First-principles data

| compound | system | theory | remark | result |
|---|---|---|---|---|
| pristine Ru(0001) | RuO4 adsorbed on a full inhibitor layer of C6H6 (bound by C6H6 → C6H6*; 2.5 per nm²), 1.57 nm² periodic slab model | transition-state theory on optB88-vdW//r2SCAN+rVV10 | not checked against measurements; with estimated vibrations | activation energy of non-dissociative desorption at 250 °C (Arrhenius) 1.66 eV; base-10 logarithm of the rate constant for desorption of the intact molecule in s⁻¹ at 150 °C -2.6; base-10 logarithm of the rate constant for desorption of the intact molecule in s⁻¹ at 250 °C 1.2; base-10 logarithm of the rate constant for desorption of the intact molecule in s⁻¹ at 350 °C 3.8 |
| amorphous Si$_3$N$_4$ with 4.3 NH$_2$ and 4.3 NH per 100 Å² of surface | tricarbonyl(1,3-cyclohexadiene)ruthenium adsorbed, 1.16 nm² periodic slab model | transition-state theory on ωB97M-V//r2SCAN+rVV10 | not checked against measurements; one patch of a glass that a learned potential made; the slab has a lower form | activation energy of non-dissociative desorption at 250 °C (Arrhenius) 0.76 eV; base-10 logarithm of the rate constant for desorption of the intact molecule in s⁻¹ at 150 °C 8.7; base-10 logarithm of the rate constant for desorption of the intact molecule in s⁻¹ at 250 °C 10.5; base-10 logarithm of the rate constant for desorption of the intact molecule in s⁻¹ at 350 °C 11.6; base-10 logarithm of the rate constant for desorption of the intact molecule in s⁻¹ at 450 °C 12.4 |
| amorphous SiO$_2$ with 4.1 OH per 100 Å² of surface | Hf(NO3)4 adsorbed on a full inhibitor layer of acetic acid (bound by AcOH + OH* → C2H3O2* + H2O; 3.4 per nm²), 1.45 nm² periodic slab model | transition-state theory on HSE06-D3(BJ)//r2SCAN+rVV10 | not checked against measurements; one patch of a glass that a learned potential made; the slab has a lower form; with estimated vibrations | activation energy of non-dissociative desorption at 250 °C (Arrhenius) 1.28 eV; base-10 logarithm of the rate constant for desorption of the intact molecule in s⁻¹ at 150 °C 5.2; base-10 logarithm of the rate constant for desorption of the intact molecule in s⁻¹ at 250 °C 8.2; base-10 logarithm of the rate constant for desorption of the intact molecule in s⁻¹ at 350 °C 10.1 |
| pristine W(110) | dichlorobis(cyclopentadienyl)hafnium adsorbed on a full inhibitor layer of (dimethylamino)trimethylsilane (bound by SiMe3(NMe2) → SiC5H14N* + ½ H2; 2.0 per nm²), less one molecule per cell,, 1.48 nm² periodic slab model | transition-state theory on rev-vdW-DF2//r2SCAN+rVV10 | not checked against measurements; with estimated vibrations | activation energy of non-dissociative desorption at 250 °C (Arrhenius) 1.63 eV; base-10 logarithm of the rate constant for desorption of the intact molecule in s⁻¹ at 150 °C -0.7; base-10 logarithm of the rate constant for desorption of the intact molecule in s⁻¹ at 250 °C 3.0; base-10 logarithm of the rate constant for desorption of the intact molecule in s⁻¹ at 350 °C 5.5 |
| amorphous TiO$_2$ with 4.1 OH per 100 Å² of surface | tetrakis(dimethylamido)hafnium adsorbed on a full inhibitor layer of trimethoxy(propyl)silane (bound by Si(nPr)(OMe)3 + H* → SiC5H13O2* + CH4O; 2.0 per nm²), 1.46 nm² periodic slab model | transition-state theory on r2SCAN+rVV10 | not checked against measurements; one patch of a glass that a learned potential made; with estimated vibrations | activation energy of non-dissociative desorption at 250 °C (Arrhenius) 0.78 eV; log10 of the pre-exponential factor for molecular desorption in s⁻¹ at 250 °C 19.1; base-10 logarithm of the rate constant for desorption of the intact molecule in s⁻¹ at 150 °C 9.8; base-10 logarithm of the rate constant for desorption of the intact molecule in s⁻¹ at 250 °C 11.6; base-10 logarithm of the rate constant for desorption of the intact molecule in s⁻¹ at 350 °C 12.8 |
| pristine Cu(111) | methoxo(methyl)bis(methylcyclopentadienyl)hafnium adsorbed on a full inhibitor layer of pyridine (bound by pyridine → C5H4N* + ½ H2; 4.7 per nm²), 1.48 nm² periodic slab model | transition-state theory on optB88-vdW//r2SCAN+rVV10 | not checked against measurements; with estimated vibrations | activation energy of non-dissociative desorption at 250 °C (Arrhenius) 0.77 eV; base-10 logarithm of the rate constant for desorption of the intact molecule in s⁻¹ at 150 °C 9.5; base-10 logarithm of the rate constant for desorption of the intact molecule in s⁻¹ at 250 °C 11.3; base-10 logarithm of the rate constant for desorption of the intact molecule in s⁻¹ at 350 °C 12.5 |
| amorphous Al2O3 with 7.2 OH per nm² | MoCl5 adsorbed on a full inhibitor layer of trichloro(propyl)silane (bound by Si(nPr)Cl3 + H* → SiC3H7Cl2* + HCl; 2.7 per nm²), 1.11 nm² cell | transition-state theory on r2SCAN+rVV10 | not checked against measurements; one patch of a glass that a learned potential made; the slab has a lower form; with estimated vibrations | activation energy of non-dissociative desorption at 400 °C (Arrhenius) 0.68 eV; log10 of the pre-exponential factor for molecular desorption in s⁻¹ at 400 °C 16.5; base-10 logarithm of the rate constant for desorption of the intact molecule in s⁻¹ at 250 °C 9.9; base-10 logarithm of the rate constant for desorption of the intact molecule in s⁻¹ at 400 °C 11.4; base-10 logarithm of the rate constant for desorption of the intact molecule in s⁻¹ at 550 °C 12.3 |
| amorphous HfO$_2$ with 6.7 OH per 100 Å² of surface | isopropoxodimethylaluminium adsorbed, 1.19 nm² periodic slab model | transition-state theory on ωB97M-V//r2SCAN+rVV10 | not checked against measurements; includes a rearrangement of the surface; one patch of a glass that a learned potential made | activation energy of non-dissociative desorption at 250 °C (Arrhenius) 2.79 eV; base-10 logarithm of the rate constant for desorption of the intact molecule in s⁻¹ at 150 °C -12.3; base-10 logarithm of the rate constant for desorption of the intact molecule in s⁻¹ at 250 °C -6.0; base-10 logarithm of the rate constant for desorption of the intact molecule in s⁻¹ at 350 °C -1.7; base-10 logarithm of the rate constant for desorption of the intact molecule in s⁻¹ at 450 °C 1.4 |
| clean TiN(100) | MoOF4 adsorbed on a full inhibitor layer of acetylacetone (enol) (bound by Hacac → C5H7O2* + ½ H2; 3.4 per nm²), 1.78 nm² periodic slab model | transition-state theory on rev-vdW-DF2//r2SCAN+rVV10 | not checked against measurements; each molecule is taken to wait as the bound ion; its electronic state is in doubt; the adsorbed precursor is ionized, so this holds only at about one per cell; with estimated vibrations | activation energy of non-dissociative desorption at 400 °C (Arrhenius) 1.29 eV; base-10 logarithm of the rate constant for desorption of the intact molecule in s⁻¹ at 250 °C 3.5; base-10 logarithm of the rate constant for desorption of the intact molecule in s⁻¹ at 400 °C 6.3; base-10 logarithm of the rate constant for desorption of the intact molecule in s⁻¹ at 550 °C 8.0 |
| pristine Mo(110) | MoO2Cl2 adsorbed on a full inhibitor layer of benzotriazole (bound by benzotriazole → C6H5N3*; 2.0 per nm²), less one molecule per cell,, 1.54 nm² periodic slab model | transition-state theory on optB88-vdW//r2SCAN+rVV10 | not checked against measurements; with estimated vibrations | activation energy of non-dissociative desorption at 400 °C (Arrhenius) 4.35 eV; base-10 logarithm of the rate constant for desorption of the intact molecule in s⁻¹ at 250 °C -23.8; base-10 logarithm of the rate constant for desorption of the intact molecule in s⁻¹ at 400 °C -14.4; base-10 logarithm of the rate constant for desorption of the intact molecule in s⁻¹ at 550 °C -8.5 |
| hydroxylated wurtzite ZnO(0001) (5.6 bridging OH/nm²) | MoO2Cl2 adsorbed, 1.08 nm² periodic slab model | transition-state theory on r2SCAN+rVV10 | not checked against measurements; includes a rearrangement of the surface; the polar slab has an unscreened field | activation energy of non-dissociative desorption at 250 °C (Arrhenius) 3.49 eV; log10 of the pre-exponential factor for molecular desorption in s⁻¹ at 250 °C 18.2; base-10 logarithm of the rate constant for desorption of the intact molecule in s⁻¹ at 150 °C -23.4; base-10 logarithm of the rate constant for desorption of the intact molecule in s⁻¹ at 250 °C -15.4; base-10 logarithm of the rate constant for desorption of the intact molecule in s⁻¹ at 350 °C -10.0; base-10 logarithm of the rate constant for desorption of the intact molecule in s⁻¹ at 450 °C -6.2 |